Simulation summary

free-standing rutile (P42/mnm) GeO2(110) slab with 6 cation layers, (2×1) slab cell, clean, 2 Al-for-Ge substitution and 1 V_O per 36 Å² surface unit cell, dopants at the slab centre by one-shot HSE06 on r2SCAN+rVV10 orbitals and geometries (remark: not checked against measurements) => solution energy (taking up corundum and giving off rutile GeO2) 0.696 eV per Al
a free-standing (100) film of 6 cation layers cut from β (C2/m) Ga2O3, indexed on a 12.2 × 3.0 × 5.8 Å cell, 2×1 cell, bare, doped with 1 Al for Ga per 35 Å² cell, dopants in the outermost cation layer by one-shot HSE06 on r2SCAN+rVV10 orbitals and geometries (remark: not checked against measurements) => solution energy (taking up corundum and giving off β-Ga2O3) 0.282 eV per Al
anatase TiO2 (101) (bulk I41/amd, free-standing slab, 6 cation layers), 2×1 cell, bare faces, 1 aluminum in place of titanium and 1 fluorine in place of oxygen per 39 Å² cell, dopants in the first cation layer from the surface by r2SCAN on r2SCAN+rVV10 geometries (remark: not checked against measurements) => solution energy (taking up corundum and HF and giving off rutile TiO2 and H2O) -0.590 eV per Al, change on doping in the vacuum-level step (face near the dopants minus far face) 0.09 eV
antipolar o-ZrO2 (001) film (Pbca, freestanding, 6 cation layers thick), bare slab, Al-doped in the central layers, 2 Zr replaced and 1 O removed per 53 Å² cell, indexed to a 10.1 × 5.3 × 5.1 Å cell by PBEsol on r2SCAN+rVV10 geometries (remark: not checked against measurements; the doped film is only metastable; includes a rearrangement of a face) => solution energy (taking up corundum and giving off monoclinic ZrO2) 1.229 eV per Al, magnitude of the change on doping in the vacuum-level step 0.32 eV